First-principles data

[TM] Mg4ScSe5 [I4/mmm, tetragonal], substitutional Cd impurity at the Mg site (CdMg) (site 2 of 2), 1 in 20: density of states within about 0.4 eV of the Fermi level = 0.238 states/eV per atom
[r2SCAN+SOC] Y5Ru4Ga(110) slab [P4/mmm, tetragonal], 9.6 Å film (remark: doubtful: it includes the strain energy of another functional's geometry): surface energy = 1.57 J/m²
[DFT-HSE06] VIn2AlO6 [R3, rhombohedral], neutral O monovacancy (v(O)) (site 2 of 2), 40-atom cell: computed widest gap near the Fermi level = 2.449 eV, computed gap between filled and empty levels = 2.449 eV, net spin moment of the cell = 8 μB, largest spin moment on one atom = 1.660 μB
[DFT-HSE06] RaCd2As2 [P-3m1], (11-20) surface, 4.5 Å film: electron affinity = 2.75 eV
[optPBE-vdW] Ga9NAs8 [P31m, trigonal], neutral As monovacancy (VAs) (site 1 of 3), 36-atom cell, from the pure elements (remark: doubtful: it includes the strain energy of another functional's geometry): formation energy = 2.18 eV
[optB88-vdW] TiIrGe [P-6m2, hexagonal] (remark: doubtful: it includes the strain energy of another functional's geometry): formation energy = -0.65 eV per atom
[DFT-HSE06] Sc4BiTe2Se [P2/m], I substituting for Se, 1 in 4: substitution energy = 2.09 eV
[r2SCAN+D3(BJ)+SOC] Mg2YAs2 [P-3m1], (0001) surface, 13.7 Å film: density of states within about 0.2 eV of the Fermi level = 0.414 states/eV per atom
[DFT-PBEsol] Ta2NbRu2Cu [P4mm]: bulk modulus = 232 GPa
[DFT-PBEsol] LaCuHf2N4 [Cmcm, orthorhombic]: shear modulus (Hill average) = 124.8 GPa, Young's modulus (Hill average) = 312.3 GPa, Poisson's ratio (Hill average) = 0.252, longitudinal speed of sound in a polycrystal = 6.041 km/s, transverse speed of sound in a polycrystal = 3.481 km/s, elastic Debye temperature = 497.1 K
[DFT-r2SCAN] Ni3Ge2(10-11) slab [R-3m, rhombohedral], 8.3 Å film: surface energy = 1.49 J/m²
[PBEsol+DMFT] Zr2TiC2 [C2/m], (010) surface, 9.3 Å film: largest lasting moment of a d shell in the paramagnet = 0.104 μB, largest instantaneous moment of a d shell = 1.547 μB, mass enhancement of the quasiparticles = 1.063
[DFT-PBEsol] Pt5Al [Cmmm, orthorhombic], substitutional Ni impurity at the Pt site (NiPt) (site 1 of 3), 1 in 30: substitution energy = -0.08 eV
[DFT-PBEsol] LaTl2BiSe4 [P2/m, monoclinic], neutral Bi monovacancy (VBi), 32-atom cell, from the pure elements: formation energy = 2.94 eV
[SevenNet-0 (machine-learned potential)] Cr2WPt [Ama2, orthorhombic]: shear modulus (Hill average) = 40.64 GPa, Young's modulus (Hill average) = 115.8 GPa, highest zone-centre vibration of the computed cell = 265.4 cm⁻¹, energy of mixing from Cr3Pt and W3Pt in the Pm-3n structure = 18.95 meV/atom, Poisson's ratio (Hill average) = 0.425, longitudinal speed of sound in a polycrystal = 4.658 km/s
[SevenNet-l3i5 (machine-learned potential)] Nb3Ni5Sb5 [C2], (100) surface, 4.6 Å film: surface energy = 1.09 J/m²
[vdW-DF-C09] ScIrGa [P-62m], (10-10) surface, 6.1 Å film: density of states within about 0.2 eV of the Fermi level = 0.602 states/eV per atom
[PBEsol+D3] CdZn2S3 [Cmc21] (remark: doubtful: it includes the strain energy of another functional's geometry): formation energy = -0.82 eV per atom
[DFT-r2SCAN] Pb2TaRuO6 [R-3]: lattice constant a = 5.678 Å, lattice constant c = 13.75 Å, density = 10.28 g/cm³, mean distance to the nearest neighbour = 2.119 Å, shortest distance between two atoms = 1.987 Å
[r2SCAN+rVV10] KCrO2 [P63/mmc], (11-20) surface, 4.6 Å film (remark: not the ground state): net magnetic moment = 0.75 μB per atom
[DFT-r2SCAN] Cd2HgTe3 [Imm2], (010) surface, 13.8 Å film: ionization potential = 5.28 eV
[PET-OMAD-S (machine-learned potential)] NaCd4As3(11-20) slab [R-3m, rhombohedral], 6.7 Å film: surface energy = 0.53 J/m²
[SevenNet-0 (machine-learned potential)] Sr2CuAu3Sn4 [P1, triclinic]: transverse speed of sound in a polycrystal = 1.149 km/s, elastic Debye temperature = 131.8 K
[DFT-PBEsol] Sr8Zn6SF27 [P-6]: largest spin moment on one atom = 0.545 μB